Computed values

formula	space group	case	functional	defect formation energy (no ionic relaxation) [eV]
MgZrN₂	I4₁/amd	neutral N vacancy defect, N-rich	r2SCAN meta-GGA	3.81